Ag₂GaBSe₄ in Aem2, No. 39 / PBEsol / relative energy E_rel (reference: I-4 ordering): 32.26 meV per atom
stannite Cu₂ZnGeS₄ / RPA@r2SCAN (remark: doubtful: it includes the strain energy of another functional's geometry) / relative energy E_rel (reference: I-4 ordering): 3.477 meV per atom
BeHgGe₂P₄ in Fmm2, No. 42 / B3LYP (remark: doubtful: it includes the strain energy of another functional's geometry) / relative energy E_rel (reference: I-4 ordering): 6.402 meV per atom
Mg₄SeSTe₂ in P1, No. 1 / r2SCAN / relative energy E_rel (reference: I-4 ordering): 14.90 meV per atom